DFT results

When the etch step (*O)3Si(OH) + HF(g) → (*O)2SiF(OH) + *OH (HF breaking the Si-O back bond) on OH-terminated α-cristobalite SiO<sub>2</sub>(101) (4.9 single silanols/nm²) (1.63 nm² surface cell) is calculated with r2SCAN+rVV10, the r(Si-F) at the TS, bond formed is 1.97 Å, the r(O-H) at the TS, bond formed is 1.11 Å, the F-H separation at the saddle point (bond broken in the reaction) is 1.26 Å, the Si-O separation at the saddle point (bond broken in the reaction) is 1.76 Å and the lower bound on the magnitude of the transition-state imaginary frequency is 535 1/cm.

When the etch step (*Si)2(*SiF)Si• + COF2(g) → (*Si)2(*SiF)SiF + COF(g) (the dangling bond taking F from COF2) on Si(100)-(2×1), with one F on each dimer atom (1.18 nm² cell) is calculated with r2SCAN+rVV10, the r(Si-F) at the TS, bond formed is 1.99 Å, the F-C separation at the saddle point (bond broken in the reaction) is 1.58 Å and the lower bound on the magnitude of the transition-state imaginary frequency is 717 1/cm.